First-principles data

crystal & case & theory & remark & result \\
\hline
non-crystalline InGaZnO4 & O atom (neighbours Zn at 2.02 Å (which has 4 O), In at 2.11 Å (5 O), In at 2.12 Å (5 O), In at 2.27 Å (5 O); 2.54 Å from the defect) at an O vacancy (charge +2; the missing O was bonded to 3 In; nearest metals In at 2.1 Å, In at 2.2 Å, In at 2.2 Å, Zn at 3.0 Å and In at 3.2 Å) & r2SCAN ΔSCF & not checked against measurements; a learned potential made the glass; without the cell's charged background, about 0.2 eV higher per unit of positive charge & core-level O 1s binding-energy shift (relative to its element's mean in the defect-free film) 0.33 eV \\
SiHMe3 adsorbed on α-quartz SiO2(0001) with 9.7 geminal silanols per nm² & associative (non-dissociative) adsorption at 0.70 nm⁻² & r2SCAN+rVV10 & - & deformation energy of the surface 0.01 eV; deformation energy of the adsorbate 0.00 eV; interaction energy of the deformed adsorbate and surface -0.41 eV; nonlocal dispersion term of the adsorption energy -0.25 eV \\